r2SCAN run on BaMg₁₃ [Fm3̄c] finished: average Bader charge of Ba = 1.22 e, average Bader charge of Mg = -0.09 e
r²SCAN+U run on CrSnF4 [I41md] finished: average Bader charge of Cr = 1.63 e, average Bader charge of Sn = 1.66 e, average Bader charge of F = -0.82 e
r²SCAN+U run on B₂O₆RbU [R3̄] finished: average Bader charge of Rb = 0.90 e, average Bader charge of U = 2.98 e, average Bader charge of B = 2.42 e, average Bader charge of O = -1.45 e
r2SCAN run on AcCd [Pm-3m] finished: average Bader charge of Ac = 1.24 e, average Bader charge of Cd = -1.24 e
r2SCAN run on Ba4Ti3O10 [I4/mmm] finished: average Bader charge of Ba = 1.56 e, average Bader charge of Ti = 2.31 e, average Bader charge of O = -1.32 e
r²SCAN+rVV10 run on NiPtS₄ [C2/m] finished: average Bader charge of Ni = 0.74 e, average Bader charge of Pt = 0.52 e, average Bader charge of S = -0.32 e
r²SCAN+rVV10 run on Ba₂SbSe₅Sn [Cmc2₁] finished: average Bader charge of Ba = 1.47 e, average Bader charge of Sn = 1.05 e, average Bader charge of Sb = 0.93 e, average Bader charge of Se = -0.99 e
r2SCAN run on Cu2CdGeSe3S [Cm] finished: average Bader charge of Cu = 0.45 e, average Bader charge of Cd = 0.84 e, average Bader charge of Ge = 1.06 e, average Bader charge of Se = -0.66 e, average Bader charge of S = -0.83 e
r2SCAN run on Mo₂NaO₈Rb₃ [P3̄m1] finished: average Bader charge of Rb = 0.88 e, average Bader charge of Na = 0.90 e, average Bader charge of Mo = 2.65 e, average Bader charge of O = -1.10 e
r2SCAN run on AgPd₆Sc [P4/mmm] finished: average Bader charge of Sc = 1.68 e, average Bader charge of Pd = -0.31 e, average Bader charge of Ag = 0.16 e
r2SCAN run on lanthanum oxysulfide [P6₃/mmc] finished: average Bader charge of La = 2.05 e, average Bader charge of O = -1.37 e, average Bader charge of S = -1.36 e
r²SCAN+U run on O₂₂V₉ [P2₁/m] finished: average Bader charge of V = 2.31 e, average Bader charge of O = -0.94 e
r2SCAN run on Au₆KRb₅ [Immm] finished: average Bader charge of Rb = 0.78 e, average Bader charge of K = 0.79 e, average Bader charge of Au = -0.78 e
r2SCAN run on BaTc2F11 [I4/mcm] finished: average Bader charge of Ba = 1.80 e, average Bader charge of Tc = 2.59 e, average Bader charge of F = -0.63 e
r2SCAN run on alpha-ThSi2-type americium disilicide finished: average Bader charge of Am = 1.16 e, average Bader charge of Si = -0.58 e
r2SCAN run on K4OF2 [Pbam] finished: average Bader charge of K = 0.82 e, average Bader charge of O = -1.50 e, average Bader charge of F = -0.88 e
r2SCAN run on vanadyl trifluoride [P4₁] finished: average Bader charge of V = 2.42 e, average Bader charge of O = -0.56 e, average Bader charge of F = -0.62 e
r2SCAN run on Sc3CoAl3Sn2 [P-62m] finished: average Bader charge of Sc = 1.48 e, average Bader charge of Co = -3.16 e, average Bader charge of Al = 1.01 e, average Bader charge of Sn = -2.15 e
r²SCAN+U run on Cs2RbVF6 [R-3m] finished: average Bader charge of Cs = 0.92 e, average Bader charge of Rb = 0.90 e, average Bader charge of V = 2.11 e, average Bader charge of F = -0.81 e
r²SCAN+rVV10 run on As₂GaRb₂ [P2₁/c] finished: average Bader charge of Rb = 0.76 e, average Bader charge of Ga = 0.43 e, average Bader charge of As = -0.98 e
r²SCAN+rVV10 run on C₁₄H₁₂ClCuN₂O₄ [C2/c] finished: average Bader charge of N = -1.31 e, average Bader charge of H = 0.11 e, average Bader charge of Cu = 0.68 e, average Bader charge of C = 0.44 e, average Bader charge of O = -1.18 e, average Bader charge of Cl = -0.73 e
r2SCAN run on Zr5Ge3P [P63/mcm] finished: average Bader charge of Zr = 1.31 e, average Bader charge of Ge = -1.68 e, average Bader charge of P = -1.52 e
r2SCAN run on LaNO₅Ta₂ [P2₁] finished: average Bader charge of La = 2.21 e, average Bader charge of Ta = 2.92 e, average Bader charge of O = -1.30 e, average Bader charge of N = -1.54 e
r²SCAN+rVV10 run on KNa₃Se₆Zr₂ [C2/m] finished: average Bader charge of K = 0.76 e, average Bader charge of Na = 0.86 e, average Bader charge of Zr = 2.09 e, average Bader charge of Se = -1.25 e
r2SCAN run on AgB₂HfO₆ [C2/c] finished: average Bader charge of Ag = 1.06 e, average Bader charge of Hf = 2.80 e, average Bader charge of B = 2.42 e, average Bader charge of O = -1.45 e
r2SCAN run on Ag₄Ba₃Pd₂ [C2/m] finished: average Bader charge of Ba = 1.29 e, average Bader charge of Pd = -0.88 e, average Bader charge of Ag = -0.53 e
r²SCAN+rVV10 run on Ta2PdSe4S2 [C2/m] finished: average Bader charge of Pd = 0.20 e, average Bader charge of Ta = 1.89 e, average Bader charge of Se = -0.62 e, average Bader charge of S = -0.75 e
r2SCAN run on Ca₂Hf₃S₈ [C2/m] finished: average Bader charge of Ca = 1.56 e, average Bader charge of Hf = 2.27 e, average Bader charge of S = -1.24 e
r2SCAN run on Au₃PdY₄ [Pmm2] finished: average Bader charge of Y = 1.72 e, average Bader charge of Pd = -1.63 e, average Bader charge of Au = -1.75 e
r2SCAN run on Cu₆InO₈ [Fm3̄m] finished: average Bader charge of Cu = 1.13 e, average Bader charge of In = 2.00 e, average Bader charge of O = -1.09 e
r²SCAN+rVV10 run on C₄₀H₂₆K₂O₈ [C2/c] finished: average Bader charge of K = 0.90 e, average Bader charge of H = 0.11 e, average Bader charge of C = 0.14 e, average Bader charge of O = -1.27 e
r²SCAN+rVV10 run on As₂Sr [Pnma] finished: average Bader charge of Sr = 1.39 e, average Bader charge of As = -0.70 e